PET-OMat-S (machine-learned potential) predicts that ScInN2 (P3m1) has a cell volume per atom of 15 Å^3/atom.
DFT-PBEsol gives ordered Sn0.25Ge0.25Si0.5O2 (P3) an electron effective mass m* of 0.57 m₀.
DFT-PBEsol predicts that HfRh3 (Pm-3m) (-1.2% biaxial strain in the (001) plane) has a lowest optical phonon frequency at Γ (imaginary shown as negative) of 135.7 1/cm.
PET-MAD-S 1.6 (machine-learned potential) gives ordered Sb1.5P2As0.5Ga (R3m) an E_f of 0.0 eV atom⁻¹.